DFT results

the Al-terminated RuAl(100) surface with one Al atom at 2.8 Å depth replaced by As was studied in rev-vdW-DF2, where its h_As above the clean-surface top atomic plane equals -2.83 Å, its off-site displacement of As equals 0.01 Å, its nearest As–Ru separation equals 2.53 Å, its nearest As–Al separation equals 2.92 Å, its AIM atomic charge q_As equals -0.01 e and its largest atomic displacement in the host lattice equals 0.09 Å.